First-principles data

trigonal Ti2VRh9 (P-3m1, #164)
functional: DFT-PBEsol
near-Fermi-level density of states (DOS, window half-width ≈ 0.4 eV): 0.795 states/eV per atom
GH: 155.9 GPa
Hill Young's modulus EH: 392.2 GPa
maximum zone-centre vibrational frequency of the computational cell: 272.3 cm⁻¹
mixing energy relative to TiRh3 and VRh3 in the Pm-3m structure: -7.181 meV/atom
Hill-averaged Poisson ratio: 0.258

tetragonal ZrTi2ZnIn2 (I4/mmm, #139)
functional: DFT-r2SCAN
near-Fermi-level density of states (DOS, window half-width ≈ 0.4 eV): 0.805 states/eV per atom

orthorhombic HfTiWCu (Imm2, #44)
functional: AM05
near-Fermi-level density of states (DOS, window half-width ≈ 0.4 eV): 0.755 states/eV per atom

hexagonal NbMo3Se8 (P-6m2, #187)
functional: HSE06+D3(BJ)
near-Fermi-level density of states (DOS, window half-width ≈ 0.4 eV): 0.175 states/eV per atom
GH: 48.00 GPa
Hill Young's modulus EH: 116.1 GPa
elastic stiffness constant C11: 204.8 GPa
elastic stiffness constant C12: 51.49 GPa
elastic stiffness constant C13: 15.81 GPa